First-principles data

Formula	Case	Theory	Remark	ΔE_mix vs. isostructural 2D ScSbSe2Te and 2D ScSbSe2S [meV atom⁻¹]
S3Sb4Sc4Se8Te	atomically thin sheet	PET-MAD-S 1.6+D3(BJ) (machine-learned potential)	doubtful: the cell and its end members may not have kept one structure	-4.233